Simulation summary

Ni1 Sc1 [Cmcm, no. 63] was studied in r2SCAN meta-GGA, where its density equals 5.28 g/cm^3, its E_coh per atom equals 4.78 eV per atom and its N(E_F) equals 0.72 per eV per atom. Hf1 Ni4 Sn1 [F-43m, no. 216] was studied in r2SCAN meta-GGA, where its density equals 11.04 g/cm^3, its E_hull (compound itself excluded from the hull) equals 56 meV per atom, its E_coh per atom equals 5.06 eV per atom and its N(E_F) equals 0.67 per eV per atom. In experiments on GeAsSe (orthorhombic), the density is 5.03 g/cm³ (calculated from X-ray cell). GeAsSe [R-3m] was studied in r2SCAN+rVV10, where its density equals 5.47 g/cm^3, its E_hull (compound itself excluded from the hull) equals 49 meV per atom, its E_coh per atom equals 3.43 eV per atom and its N(E_F) equals 0.04 per eV per atom. Within r2SCAN+rVV10, Cd1 Hg1 P4 [Pc, no. 7] is found to have a density of 5.28 g/cm^3, an E_hull (compound itself excluded from the hull) of 26 meV per atom and an E_coh per atom of 2.80 eV per atom. Within r2SCAN meta-GGA, Ir1 Sb1 Th1 [P-62m, no. 189] is found to have a density of 13.01 g/cm^3, an E_hull (compound itself excluded from the hull) of 165 meV per atom, an E_coh per atom of 6.09 eV per atom and a N(E_F) of 0.50 per eV per atom. Within DFT (PBEsol), Bi1 Cu2 Pt1 [F-43m, no. 216] is found to have a density of 13.51 g/cm^3 and a N(E_F) of 0.22 per eV per atom. Hg1 In1 Mg4 [Amm2, no. 38] was studied in r2SCAN meta-GGA, where its density equals 5.29 g/cm^3, its E_coh per atom equals 1.75 eV per atom and its N(E_F) equals 0.373 per eV per atom. AcBO3 [P21/m] was studied in r2SCAN meta-GGA, where its density equals 6.78 g/cm^3, its E_hull (compound itself excluded from the hull) equals 16 meV per atom and its E_coh per atom equals 7.00 eV per atom. Cd2 La1 O6 Sb1 [P-1, no. 2] was studied in r2SCAN meta-GGA, where its density equals 7.18 g/cm^3, its E_hull (compound itself excluded from the hull) equals 16 meV per atom and its E_coh per atom equals 4.64 eV per atom. Cs1 Hg1 Sc1 Te3 [Cmcm, no. 63] was studied in r2SCAN meta-GGA, where its density equals 5.84 g/cm^3, its E_hull (compound itself excluded from the hull) equals 11 meV per atom and its E_coh per atom equals 3.05 eV per atom. orthorhombic NiGe was studied in r2SCAN meta-GGA, where its density equals 8.21 g/cm^3, its E_hull (compound itself excluded from the hull) equals -38 meV per atom, its E_coh per atom equals 4.53 eV per atom and its N(E_F) equals 0.28 per eV per atom. Within r2SCAN+rVV10, Au1 Sb1 Yb1 [P6_3mc, no. 186] is found to have a density of 11.55 g/cm^3, an E_hull (compound itself excluded from the hull) of 10 meV per atom, an E_coh per atom of 3.86 eV per atom and a N(E_F) of 0.15 per eV per atom. Within r2SCAN+rVV10, B2 Pb1 Rh3 [P6/mmm, no. 191] is found to have a density of 11.16 g/cm^3, an E_hull (compound itself excluded from the hull) of 156 meV per atom, an E_coh per atom of 5.72 eV per atom and a N(E_F) of 0.46 per eV per atom. Within r2SCAN+rVV10, F5 In1 Sn1 [P4, no. 75] is found to have a density of 4.48 g/cm^3, an E_hull (compound itself excluded from the hull) of 44 meV per atom and an E_coh per atom of 4.13 eV per atom. Within r2SCAN meta-GGA, scheelite-type SmAsO4 is found to have a density of 6.50 g/cm^3 and an E_hull (compound itself excluded from the hull) of -256 meV per atom. Within DFT (PBE), B1 Be1 Tc2 [Amm2, no. 38] is found to have a density of 8.69 g/cm^3, an E_hull (compound itself excluded from the hull) of 48 meV per atom, an E_coh per atom of 6.27 eV per atom and a N(E_F) of 0.57 per eV per atom.